Q: What does DFT (LDA) give for TiO2 in the rutile structure ((111) film at +0.5% biaxial strain, space group C2/m) (remark: not checked against measurements)?
A: The calculated band gap is 1.84 eV.

Q: What does r²SCAN+rVV10 give for CF2 precursor or reactant on an unpassivated monoclinic ZrO2(-111) surface (coverage 0.75 per nm², intact) (remark: partly dissociated, with a bond stretched by over 18%; at best metastable, as a reacted form is lower in r2SCAN+rVV10; a bond of the surface opens)?
A: The net Bader charge on the adsorbate is -0.09 e and the vacuum level shift on adsorption is 0.34 eV.

Task: estimate the optB88-vdW on rev-vdW-DF2 geometries result for an ordered monolayer of the thiol C18H38S (R-SH → RS* + H*, R = octadecyl, H* on a surface anion) on bare monoclinic WO3(001) (1.84 molecules per nm², 1 per cell) (remark: this kind of calculation missed its lab check; such changes were mostly too negative; protons moved, so the layer isn't quite the equation's product).
Answer: change in work function on coating (the step in the vacuum level, with no band bending) -1.20 eV

Q: What does LAK on r²SCAN geometries give for an O atom (bonded to 1 In, 1 Ga and 2 Zn; 3.25 Å from the defect) at an O vacancy (charge +2; the missing O was bonded to 1 Ga and 2 Zn; nearest metals Zn at 2.4 Å, Zn at 2.5 Å, Ga at 3.0 Å, Zn at 3.6 Å and Zn at 3.6 Å) in a-InGaZnO (In:Ga:Zn = 1:1:2) (remark: such values missed their lab check; a learned potential made the glass)?
A: The quadrupole coupling C_Q of ¹⁷O is -2.91 MHz.

Task: estimate the rev-vdW-DF2 result for CCN on Rh(111) (remark: this method missed its lab check).
Answer: formation energy (against CH4(g), NH3(g) and H2(g)) 3.70 eV

Task: estimate the DFT-r2SCAN result for YNi2Al3 (P6/mmm) (r2SCAN structure).
Answer: ballistic conductance per area (across the (0001) plane) 0.461 ×10¹⁵ S/m², ballistic conductance per area (across the (10-10) plane) 0.392 ×10¹⁵ S/m², ballistic conductance per area (across the (11-20) plane) 0.390 ×10¹⁵ S/m² and ballistic conductance per area (across the (10-11) plane) 0.473 ×10¹⁵ S/m²

Q: What does B2GP-PLYP-D3(BJ)//ωB97X-D3(BJ) give for LaCl3⁻ formation through loss of neutral C2H4 in DEA to gaseous LaCl3(C2H4) (remark: not checked against measurements)?
A: The thermochemical threshold energy at 0 K is -0.71 eV.

Q: What does DFT-r2SCAN give for cleavage fracture along a (100) sheet of H_i defects in molybdenum (Im-3m) (10.07 H per nm² or 1 per primitive cell of the plane, neutral cell, cut between atomic planes 1.58 Å apart, with H on the relaxed surface after cleaving) (remark: may depend on the slab's thickness; r2SCAN probably overstates the clean faces' magnetism)?
A: The work function (of the face with H) is 4.80 eV.

Q: What does LAK on r²SCAN geometries give for an O atom (bonded to 2 In and 1 Ga; 3.21 Å from the defect) at interstitial H (charge -1; as H on metal; nearest metals In at 1.7 Å, In at 3.1 Å, In at 3.2 Å, Ga at 3.4 Å and Ga at 3.5 Å) in a-InGaZnO (In:Ga:Zn = 2:2:1) (remark: such values missed their lab check; a learned potential made the glass; usually not the lowest form at this charge; includes a lasting rearrangement of the glass)?
A: The quadrupole coupling C_Q of ¹⁷O is 4.64 MHz.

Q: What does PBE0-D3(BJ)//ωB97X-D3(BJ) give for the gas-phase dissociative electron attachment e⁻ + GaH2(OMe) → GaH(OMe)⁻ + H (remark: not checked against measurements)?
A: The thermochemical threshold energy at 0 K is 1.77 eV.

Q: What does DFT-HSE06 give for Laves phase CsBi2 (Fd-3m) (r2SCAN structure) (remark: without dispersion, so weakly bound layers or chains may lie too far apart)?
A: The mean Fermi velocity is 12.0 ×10⁵ m/s.

Q: What does r²SCAN+rVV10//rev-vdW-DF2 give for the reaction SiBr2CH3* → CH3* + SiBr2* on Si-terminated NbSi2(10-12) (remark: not checked against measurements)?
A: The reaction energy (each species adsorbed separately) is -0.10 eV.

Q: What does rev-vdW-DF2 give for Hf(OEt)4 adsorbed on Ru(0001), with a quarter layer of O in hcp hollows (2×2) (coverage 0.57 per nm², intact)?
A: The shortest bond from adsorbate Hf to surface Ru is 2.81 Å.

Q: What does r²SCAN+rVV10 give for the removal of one surface atom as Ti(g) on rearranged form of bare C54-TiSi2(001), after adsorbing 7.7 H per nm² (1.57 nm² cell) (remark: not checked against measurements; a rebuilt layer, which a real surface needn't reach; an upper bound)?
A: The removal energy (at the easiest site found, with any ligands taken from the surface) is 7.21 eV.

Task: estimate the CCSD(T)//ωB97X-D3(BJ) result for gaseous W(OH)4 (name: tetrahydroxotungsten) (remark: not checked against measurements).
Answer: vertical ionization energy 7.33 eV, adiabatic ionization energy 6.74 eV, adiabatic electron affinity 0.89 eV and anion vertical detachment energy 1.47 eV

Q: What does DFT-r2SCAN give for Bi at the Cu/SiO2 coincidence phase boundary, (111) plane of Cu against the O-terminated (0001) plane of α-quartz SiO2 (one solute atom per 0.66 nm², matched at 4:1 surface cells, rotated by 0°, SiO2 strained by 2.8% and 2.8%) (remark: not checked against measurements; an idealized interface, with no sites tried inside the SiO2)?
A: The segregation energy from a substitutional site in bulk Cu (negative if bound) (most stable site) is -1.09 eV.

Task: estimate the optB88-vdW//rev-vdW-DF2 result for SiCl3N(CH3)2_ad → SiCl2N(CH3)2_ad + Cl_ad on RhSi(011) (MnP-type, Si-terminated, axes b < a < c) (remark: not checked against measurements).
Answer: reaction energy (each species adsorbed separately) -1.56 eV

Q: What does HSE06 ΔSCF on r²SCAN+rVV10 geometries give for a surface Zn atom (bonded to 3 O, and to N of the adsorbate; 1.6 Å below the adsorbate-free surface's top heavy atom) beside reacted SiH(NMe2)3 (split into C6H18N3Si (on O and Zn) and H (on Ga)) on InGaZnO4 (amorphous, bare surface) (coverage 0.86 per nm²) (remark: its lab check passed, but had no case like this; one small patch, and a learned potential made the glass; other products may be lower)?
A: The core-level Zn 2p3/2 binding-energy shift (relative to the substrate's own line) is 0.09 eV.

Q: What does RPBE//rev-vdW-DF2 give for the reaction Al(iPr-amd)(CH3)2* → Al(iPr-amd)(CH3)* + CH3* on Al-terminated θ-CuAl2(001) (iPr-amd: N,N'-diisopropylacetamidinate) (remark: the barrier may be too low, as DFT didn't follow the whole path; the reactant is unbound in this method, so this means little; the top lies below the separated reactants or products)?
A: The activation barrier from the adsorbed reactant is -0.06 eV.

Q: What does transition-state theory on r²SCAN+rVV10 give for the reaction HfCp2Cl2 → Hf(C5H5)Cl2* + C5H5* (HfCp2Cl2 = dichlorobis(cyclopentadienyl)hafnium) on TiN (100), bare (1.16 nm² cell, gas at 10 Pa) (remark: this method missed its lab check on sticking probabilities; the path was followed in a higher electronic state)?
A: The log10 of the net rate per site in s⁻¹, ignoring competing reactions (150 °C) is -1.7, the log10 of the net rate per site in s⁻¹, ignoring competing reactions (250 °C) is -0.2, the log10 of the net rate per site in s⁻¹, ignoring competing reactions (350 °C) is -0.3 and the log10 of the net rate per site in s⁻¹, ignoring competing reactions (450 °C) is -0.3.

Q: What does DFT-PBEsol give for monoclinic (P21/c) HfO2 with Ba on 6.25% of the cation sites and compensating vacancies on 3.12% of the O sites (stress-free, one quasi-random Hf30Ba2O62 cell)?
A: The mean static permittivity (at fixed strain) is 19.3, the lowest principal static permittivity (at fixed strain) is 16.4, the middle principal static permittivity (at fixed strain) is 19.3 and the highest principal static permittivity (at fixed strain) is 22.2.

Task: estimate the r²SCAN+rVV10 result for one Pd adatom on freestanding perfect 1H-WSe2 monolayer with the in-plane lattice expanded by 2% biaxially (where it lands).
Answer: Bader charge of Pd 0.04 e, Hirshfeld moment of Pd 0.00 μB, net spin moment 0 μB, shortest Pd-Se distance 2.43 Å and shortest Pd-W distance 2.84 Å

Q: What does RPBE//rev-vdW-DF2 give for the reaction CoO(Cp)* → CoO* + (Cp)* on Co(0001) (remark: the saddle has no imaginary mode on a rigid slab; the barrier may be far too high, as the path may not begin at the reactant's lowest pose)?
A: The activation barrier from the adsorbed reactant is 1.43 eV.

Q: What does DFT-r2SCAN give for a vacancy of As next to interstitial H in zinc-blende AlAs (F-43m) (charge -2, Cs symmetry)?
A: The bond length H-Al (the shortest at the defect, 64-site cell, one k-point) is 1.629 Å and the net spin moment is 0 μB.